Simulation summary

ωB97M-V/SMD//B3LYP-D4 run on fifth transition state in the aqueous oxidation of the Ge-Si bond of GeH(OH)2-SiH3 (a cluster model of SiGe) by H2O2 with HF, 3 further explicit waters, etchant at 1 mol/L, its parts already together, multistep oxidation; at this point: Ge-O forms, O-O breaks and 3 H transfers finished: WBI(Ge–Si_leaving) = 0.15, q_IAO(central Ge) = 0.68 e, IAO partial charge of the leaving silicon atom = 0.95 e, Wiberg bond index (WBI) for the incipient Ge–O bond = 0.28
ωB97M-V/SMD//B3LYP-D4 run on intermediate in the aqueous HF/H3O⁺ etching of SiGe, modelled as Ge-Si bond cleavage in the GeH(SiH3)2-SiH3 cluster, 3 further explicit waters, etchant at 1 mol/L, its parts already together, dissociative path; at this point: with the bond broken and nothing in its place finished: WBI(Ge–Si_leaving) = 0.18, q_IAO(central Ge) = 0.30 e, IAO partial charge of the leaving silicon atom = 0.78 e
ωB97M-V/SMD//B3LYP-D4 run on first transition state in the aqueous oxidation of the Ge-Si bond of GeH(OH)2-SiH3 (a cluster model of SiGe) by H2O2 with HCl, 3 further explicit waters, etchant at 1 mol/L, its parts already together, multistep oxidation; at this point: Si-O forms and 2 H transfers finished: WBI(Ge–Si_leaving) = 0.68, q_IAO(central Ge) = 0.81 e, IAO partial charge of the leaving silicon atom = 0.67 e
ωB97M-V/SMD//B3LYP-D4 run on second transition state in the aqueous oxidation of the Ge-Si bond of GeH(SiH3)2-SiH3 (a cluster model of SiGe) by H2O2 with HF, 3 further explicit waters, etchant at 1 mol/L, its parts already together, multistep oxidation; at this point: Ge-O forms, Ge-Si breaks, O-O breaks and 2 H transfers finished: WBI(Ge–Si_leaving) = 0.72, q_IAO(central Ge) = -0.15 e, IAO partial charge of the leaving silicon atom = 0.67 e, Wiberg bond index (WBI) for the incipient Ge–O bond = 0.14